DFT results

| Formula | Case | Functional | Remark | Reaction energy of the ligand's uptake [eV] |
|---|---|---|---|---|
| pristine α-Al₂O₃(0001) | reaction Al* + iPrOH(g) → Al(OiPr)* + H* (on O) at a top Al atom (originally bonded to 3 O), 1.37 nm^2 surface supercell | HSE06-D3(BJ)//r2SCAN+rVV10 | not checked against measurements | -1.91 |
| (0001) LaF₃ surface | reaction La* + F* + iPrOH(g) → La(OiPr)* + HF(g) at a top La atom (originally bonded to 9 F), 1.33 nm^2 surface supercell | r2SCAN+rVV10 | not checked against measurements | 0.37 |